Computed values

r²SCAN run on Tc₃Pt (P6₃/mmc, hexagonal) finished: net magnetic moment μ = 0.00 μB/atom
r2SCAN+rVV10 run on CsNaSiAs₂ (Cmme, orthorhombic) finished: net magnetic moment μ = 0.00 μB/atom
r²SCAN run on Cs₃LiSi₄ (P6₃mc, hexagonal) finished: net magnetic moment μ = 0.00 μB/atom
r²SCAN run on Zr₃Sb (Cmcm, orthorhombic) finished: net magnetic moment μ = 0.00 μB/atom
r²SCAN run on CsSc₃HfGeN₃ (Cmcm, orthorhombic) (remark: the magnetic order is undecided) finished: net magnetic moment μ = 0.04 μB/atom
HSE06+D3 run on (NO₂)₈(IF₆)(PF₆)₇ (Cmmm, orthorhombic) finished: net magnetic moment μ = 0.00 μB/atom
r2SCAN+rVV10 run on KSn₃₀MoSe₃₂ (P1, triclinic) (remark: the magnetic order is undecided) finished: net magnetic moment μ = 0.05 μB/atom
r²SCAN run on Ba₆OSe₂F₆ (P-31m, trigonal) finished: net magnetic moment μ = 0.00 μB/atom
r²SCAN run on Nb₂Co₂AlSb (I-42d, tetragonal) finished: net magnetic moment μ = 0.00 μB/atom
r²SCAN run on Ni8Al2Si (P4/mmm) (remark: the magnetic order is undecided) finished: net magnetic moment μ = 0.00 μB/atom
r2SCAN+rVV10 run on Nb₃TeBrCl₆ (P3m1, trigonal) finished: net magnetic moment μ = 0.00 μB/atom
r²SCAN run on Cu₂Nb₇TcO₂₀F (Cm, monoclinic) finished: net magnetic moment μ = 0.00 μB/atom
r²SCAN run on Mn₂FeAu₂ (I4/mmm, tetragonal) finished: net magnetic moment μ = 0.00 μB/atom
r²SCAN run on YAlO3 (P63cm) finished: net magnetic moment μ = 0.00 μB/atom
optB86b-vdW run on NaLi₅MgTe₄ (C2/c, monoclinic) finished: net magnetic moment μ = 0.00 μB/atom
r2SCAN+rVV10 run on CsMgH3 (Pmmn) finished: net magnetic moment μ = 0.00 μB/atom
r²SCAN run on Ti₂TcPd₅ (Pmmm, orthorhombic) (remark: the magnetic order is undecided) finished: net magnetic moment μ = 0.00 μB/atom
r²SCAN run on Ba2CdHfO5 (Ima2) finished: net magnetic moment μ = 0.00 μB/atom
r2SCAN+rVV10 run on Hg₂HfSe₂ (P-3m1, trigonal) finished: net magnetic moment μ = 0.00 μB/atom
r²SCAN run on Ba₂Ta₂O₇ (Fd-3m, cubic) finished: net magnetic moment μ = 0.00 μB/atom
r2SCAN+rVV10 run on CsCuSnS₃ (P222₁, orthorhombic) finished: net magnetic moment μ = 0.00 μB/atom
r2SCAN+rVV10 run on NH₄Mo₆S₁₂·3NH₃ (P1, triclinic) finished: net magnetic moment μ = 0.00 μB/atom
r²SCAN run on BeAl2SiO6 (P-1) finished: net magnetic moment μ = 0.00 μB/atom
r²SCAN run on LiCo₂O₄ spinel finished: net magnetic moment μ = 0.14 μB/atom
r2SCANh run on Al2UO6 (P-31m) finished: net magnetic moment μ = 0.00 μB/atom
r²SCAN run on LiCaLaWO₆ (P2₁, monoclinic) finished: net magnetic moment μ = 0.00 μB/atom
r²SCAN run on GdBS₃ (Pna2₁, orthorhombic) finished: net magnetic moment μ = 0.00 μB/atom
r²SCAN run on Mg₇Sn₉F₄₈ (R-3, rhombohedral) finished: net magnetic moment μ = 0.00 μB/atom
r²SCAN run on Y₂Hf₂N₃F₂ (R-3m, rhombohedral) finished: net magnetic moment μ = 0.00 μB/atom
LDA run on PtHg₂ (P-62m, hexagonal) finished: net magnetic moment μ = 0.00 μB/atom
r²SCAN run on Sr₆Mo₅O₂₀(AsO₄) (P-1, triclinic) (remark: the magnetic order is undecided) finished: net magnetic moment μ = 0.03 μB/atom
HSEsol run on Mg4AgP3 (Imm2) finished: net magnetic moment μ = 0.00 μB/atom